When monoclinic BiSbTe3 (space group C2/m) is calculated with rSCAN, the mean density of states in a window of roughly ±0.2 eV centred on E_F is 0.100 states/eV per atom.
We ran HSEsol+SOC on trigonal SnTiMoS6 (space group P3m1) (in the unit cell of SnZrMoS6) and found that its mean density of states in a window of roughly ±0.2 eV centred on E_F is 0.169 states/eV per atom.
We ran rev-vdW-DF2 on trigonal Pt3TeSSe4 (space group P3m1) and found that its mean density of states in a window of roughly ±0.2 eV centred on E_F is 0.332 states/eV per atom.
We ran r²SCAN+D3(BJ) on Nb3S4Se2 (space group P3m1) and found that its mean density of states in a window of roughly ±0.2 eV centred on E_F is 0.896 states/eV per atom.
We ran vdW-DF-cx on orthorhombic MoNiAg2Al6 (space group Amm2) (-2% uniaxial deformation along [100]) and found that its mean density of states in a window of roughly ±0.2 eV centred on E_F is 0.342 states/eV per atom.
When tetragonal PuIr2Si2 (space group P4/nmm) (+2.25% uniaxial deformation along [110]) is calculated with PBEsol (remark: not the ground state), the mean density of states in a window of roughly ±0.2 eV centred on E_F is 2.119 states/eV per atom, the degree of spin polarisation around E_F is 76.96 %, the maximum site-projected spin moment is 4.768 μB, the energy difference ΔE with respect to the unstrained lattice is 4.580 meV per atom and the σ (uniaxial, tension positive) is 3.782 GPa.
We ran HSE06 on orthorhombic La4PTe3 (space group Cmmm) and found that its mean density of states in a window of roughly ±0.2 eV centred on E_F is 0.427 states/eV per atom.
We ran PBEsol on tetragonal Sc3TiPd4 (space group I4/mmm) (+2% equibiaxial strain in (001), other strain components zero) and found that its mean density of states in a window of roughly ±0.2 eV centred on E_F is 0.972 states/eV per atom, its energy difference ΔE with respect to the unstrained lattice is 10.72 meV per atom and its direction-averaged in-plane stress σ_ip (positive for tension) is 5.151 GPa.
When tetragonal CaPt2AlSn (space group P4/nmm) (+1% uniaxial deformation along [110]) is calculated with PBEsol, the mean density of states in a window of roughly ±0.2 eV centred on E_F is 0.555 states/eV per atom, the energy difference ΔE with respect to the unstrained lattice is 0.143 meV per atom and the σ (uniaxial, tension positive) is 0.272 GPa.
When rhombohedral Sr2PtCd (space group R3m) is calculated with r²SCAN+SOC, the mean density of states in a window of roughly ±0.2 eV centred on E_F is 0.576 states/eV per atom.
When rhombohedral HfPd4Al3 (space group R-3m) (-3% equibiaxial strain in (0001)) is calculated with PBEsol, the mean density of states in a window of roughly ±0.2 eV centred on E_F is 0.539 states/eV per atom, the energy difference ΔE with respect to the unstrained lattice is 16.89 meV per atom and the direction-averaged in-plane stress σ_ip (positive for tension) is -5.012 GPa.
When tetragonal SrAg2Pb2 (space group P4/nmm) (in the unit cell of SrAg2Sn2) is calculated with r²SCAN+rVV10+SOC (remark: doubtful), the mean density of states in a window of roughly ±0.2 eV centred on E_F is 0.464 states/eV per atom.
When WNi4 (space group I4/m) is calculated with TPSS, the mean density of states in a window of roughly ±0.2 eV centred on E_F is 0.932 states/eV per atom.
We ran PBEsol on cubic CrMn2Co (space group Fm-3m) (+2.4% equibiaxial strain in (110), other strain components zero) (remark: doubtful) and found that its mean density of states in a window of roughly ±0.2 eV centred on E_F is 0.337 states/eV per atom, its average v_F is 3.304 10⁵ m/s, its degree of spin polarisation around E_F is 23.26 %, its maximum site-projected spin moment is 2.526 μB, its E_MCA (positive: easy axis, negative: easy plane) is -0.005 meV per atom and its uniaxial magnetocrystalline anisotropy constant K_u (positive for easy axis) is -0.072 MJ/m³.
We ran LDA (VWN) on MnFeGe (space group Pmmn) (+2.4% biaxial strain in the (001) plane) and found that its mean density of states in a window of roughly ±0.2 eV centred on E_F is 0.664 states/eV per atom, its degree of spin polarisation around E_F is -39.69 % and its maximum site-projected spin moment is 2.651 μB.
We ran r²SCAN on tetragonal URh5Al2 (space group I4/mmm) and found that its mean density of states in a window of roughly ±0.2 eV centred on E_F is 0.731 states/eV per atom.